{"compound": "monoclinic HfO2", "space_group": "P21/c", "system": "La on Hf's site next to Nb on Hf's site, charge +2, spin 1, about C1 symmetry", "method": "HSE06 hybrid DFT", "net spin on all the Hf atoms [electrons]": -0.07, "net spin on all the La atoms [electrons]": 0.03, "net spin on all the Nb atoms [electrons]": 0.00, "net spin on all the O atoms [electrons]": 2.04}
{"compound": "ordered Hf0.5Zr0.5O2", "space_group": "Pc, no. 7", "system": "silicon-vacancy pair (Si_Hf–V_O), spin-1/2 center of approximate C1 symmetry in the -1 charge state, on the O site bonded to 2 Hf and 1 Zr (mean bond length 2.11 Å), polar o-phase, Hf and Zr ordered on alternate (001) planes", "method": "HSE06 hybrid DFT", "net spin on all the Hf atoms [electrons]": 0.08, "net spin on all the O atoms [electrons]": 0.31, "net spin on all the Si atoms [electrons]": 0.47, "net spin on all the Zr atoms [electrons]": 0.14}